With optB88-vdW//r²SCAN+rVV10, we obtain for MoCl5 adsorbed on a full inhibitor layer of acetylacetone (enol) (bound by Hacac → C5H7O2* + ½ H2; 2.7 per nm²) on bare W(110) (1.48 nm² cell) (remark: not checked against measurements; the inhibitors move aside, over an unknown barrier) an adsorption energy for molecular (undissociated) adsorption, negative if favorable of -1.08 eV.
Calculations on trimethylindium adsorbed on a full inhibitor layer of (dimethylamino)trimethylsilane (bound by SiMe3(NMe2) + H* → SiC3H9* + C2H7N; 2.8 per nm²) on a-SiO2 with a surface OH coverage of 4.1 per nm² (1.45 nm² cell) with r²SCAN+rVV10 (remark: not checked against measurements; one patch of a glass that a learned potential made; the slab has a lower form) yield an adsorption energy for molecular (undissociated) adsorption, negative if favorable of -0.61 eV.